We ran the Wannier-Mott model (on r2SCAN's masses and permittivity) on CuZn4Te4Br [Cm] and found that its effective Bohr radius of the Mott-Wannier exciton is 38.2 Å and its Wannier–Mott exciton Rydberg energy Ry* is 0.026 eV.

When CuAlGe2As4 [I-4] is calculated with r²SCAN, the heat of formation is -0.20 eV atom⁻¹.

When BCMo2 [Cmcm, No. 63] is calculated with time-dependent LDA, the main EELS peak energy (TDDFT) is 26.7 eV.

When cation-ordered rock-salt Li3NbO4 is calculated with r²SCAN, the density is 3.99 g/cm3, the ΔE vs. competing phases is -35 meV atom⁻¹ and the E_coh is 5.44 eV atom⁻¹.

When ILa2Ni2 [P63/mmc, No. 194] is calculated with PBEsol, the highest Γ-point phonon frequency without LO–TO splitting is 236 cm^-1.

We ran r²SCAN on Li2SiSr [Pmmn, No. 59] and found that its highest Γ-point phonon frequency without LO–TO splitting is 410 cm^-1, its lowest optical phonon frequency is 94 cm^-1 and its frequency of Sr vibrating in phase with its periodic images is 100 cm^-1.

When IrMgP [Pmc21, No. 26] is calculated with r²SCAN, the density is 8.34 g/cm3, the ΔE vs. competing phases is 19 meV atom⁻¹, the E_coh is 4.76 eV atom⁻¹ and the total density of states (TDOS) at EF is 0.41 per eV per atom.

When Ru2TiSi [Fm-3m] is calculated with r²SCAN, the density is 8.72 g/cm3, the ΔE vs. competing phases is -141 meV atom⁻¹ and the E_coh is 6.45 eV atom⁻¹.

When CaNa2O4 [C2/m, No. 12] is calculated with r2SCAN+rVV10, the volume per atom is 12.4 Å³/atom.

When LiTi2Zn2Al [P4/mmm] is calculated with PBEsol, the magnetic moment is 0.00 Bohr magnetons per atom.

We ran r2SCAN+rVV10, from the Fermi surface on NaCu4S4 [P-3m1] and found that its average plasma frequency ωp is 2.89 eV.

We ran r²SCAN on CsHfIO6 [Imma, No. 74] and found that its heat of formation is -1.79 eV atom⁻¹.

We ran r2SCAN+rVV10 on ordered TlI0.5Br0.5 [Pmma, No. 51] and found that its theoretical difference between the minimum direct gap and the fundamental band gap of the freestanding monolayer is 0.09 eV, its single-layer E_vac − E_VBM (E_vac − EF for a metal) is 5.06 eV, its work function difference ΔΦ between the two faces of a free-standing layer is 0.00 eV, its theoretical band gap shift of the free-standing single layer relative to the bulk is 0.21 eV and its net magnetic moment per unit area of a freestanding monolayer is 0 μB per nm².

When CMgN2 [R-3m, No. 166] is calculated with r2SCAN+rVV10 (remark: without LO-TO splitting), the highest optical phonon frequency at Γ is 2142 cm^-1.

When GaHfRu2 [Fm-3m, No. 225] is calculated with LDA, the absorption length at 30.4 nm (TDDFT) is 13.1 nm, the absorption length at 58.4 nm (TDDFT) is 8.3 nm, the TD-DFT reflectivity R at λ = 30.4 nm is 1.26 % and the TD-DFT reflectivity R at λ = 58.4 nm is 19.9 %.

We ran r²SCAN on BiLaS3 [Pnma, No. 62] (remark: without LO-TO splitting) and found that its highest optical phonon frequency at Γ is 313 cm^-1.

When TaC2O4 [Fmmm] is calculated with r2SCAN+rVV10, the magnetic moment is 0.00 Bohr magnetons per atom.

When BaNi2P2 [I4/mmm, No. 139] (wavelength: 633, thickness: 10) is calculated with PBEsol, for the best-conducting or the mean polarisation (remark: above a zero of ε1 at 1.86 eV that is too damped to count), the lowest plasmon energy for the most conductive or the average polarisation is 12.33 eV.

When AuRbZn2 [R-3m, No. 166] is calculated with PBEsol, the resistivity of a square wire of width 8 nm at 300 K is 20.2 μΩ-cm.

We ran Boltzmann equation in PET-MAD (on a structure that the potential relaxed and DFT didn't) on fergusonite LaNbO4 [C2/c, No. 15] (temperature: 600) and found that its mean free path above which phonons carry half of the heat at 600 K (Boltzmann transport, machine-learned potential) is 3.5 nm.

When BaSi6ON8 [Imm2] is calculated with r²SCAN, the density is 3.77 g/cm3, the ΔE vs. competing phases is -9 meV atom⁻¹ and the E_coh is 5.99 eV atom⁻¹.

We ran r²SCAN on B4Co4Lu [P42/nmc, No. 137] and found that its density is 8.92 g/cm3, its ΔE vs. competing phases is -10 meV atom⁻¹ and its total density of states (TDOS) at EF is 0.33 per eV per atom.

When O5TeW [P21, No. 4] is calculated with r2SCAN+rVV10, the theoretical electronic band gap is 2.61 eV.

When Ba4BrFN2 [R-3m, No. 166] is calculated with HSE06, the theoretical smallest direct gap is 1.88 eV.